Simulation summary

Task: estimate the r2SCAN+rVV10 result for Aem2 Ta3S2(010)/Fm-3m LiBr(100).
Answer: closest atomic contact across the interface 3.14 Å and interface dipole Δ -0.109 eV

Q: What does r2SCAN+rVV10 give for 1L MoTe2 on a VSe2 electrode?
A: The unrelaxed work of adhesion is 0.312 J/m2, the interfacial separation d_int is 3.57 Å, the WF of the contact is 5.19 eV and the vacuum-level shift ΔE_vac upon sheet adsorption is -0.300 eV.

Task: estimate the r2SCAN meta-GGA result for CaTi3N4 (R-3m, no. 166).
Answer: crystallographic density Dx 4.78 g cm⁻³, E_compound − E_competing phases 13 meV per atom, cohesive energy Ec 6.19 eV atom⁻¹ and DOS(EF) 0.26 per eV per atom

Q: What does r2SCAN meta-GGA give for Ca3MgHf3ZrO12(1-10) (P1, no. 1)?
A: The surface energy is 1.4 J/m2.

Task: estimate the r2SCAN+rVV10 with HSE06 band edges result for a Pnma NaMgF3(010)/I41/a SrMoO4(001) junction.
Answer: Ev(NaMgF3) - Ev(SrMoO4) -1.17 eV and Ec(NaMgF3) - Ec(SrMoO4) 3.26 eV

Q: What does r2SCAN+rVV10 with HSE06 band edges give for R-3m RbLuO2(0001) on R-3m RbTbS2(0001), fit 2 (remark: 4f levels left out)?
A: The Ev(RbLuO2) - Ev(RbTbS2) is -0.298 eV and the Ec(RbLuO2) - Ec(RbTbS2) is 1.75 eV.

Task: estimate the DFT (PBEsol) result for HfTi3O(111) (Pm-3m, no. 221).
Answer: electron work function 4.3 eV

Q: What does DFT (PBEsol) give for Lu2Ti4Ga3N3 (Cmcm)?
A: The formation enthalpy is -1.3 eV atom⁻¹.

Q: What does HSE06 + spin-orbit coupling give for the Al0.0625Ga0.9375As0.4375Sb0.5625/In0.5625Al0.1875Ga0.25As heterojunction, (001) orientation, at the in-plane lattice constant of InP?
A: The Ec(In0.5625Al0.1875Ga0.25As) - Ec(Al0.0625Ga0.9375As0.4375Sb0.5625) is -0.402 eV, the Ev(Al0.0625Ga0.9375As0.4375Sb0.5625) - Ev(In0.5625Al0.1875Ga0.25As) is 0.507 eV, the theoretical bandgap of Al0.0625Ga0.9375As0.4375Sb0.5625 is 0.777 eV and the theoretical bandgap of In0.5625Al0.1875Ga0.25As is 0.882 eV.

Q: What does r2SCAN+rVV10 give for Mo(110)/tetragonal zirconia-type HfO2(001)?
A: The equilibrium interface separation deq is 1.68 Å.

Task: estimate the r2SCAN meta-GGA result for YNiAl (P-62m, no. 189).
Answer: atomic volume 18 Å3/atom

Task: estimate the r2SCAN meta-GGA result for Ga2Ti2O7 (I4/m, no. 87).
Answer: magnetic moment per atom 0.0 μB per atom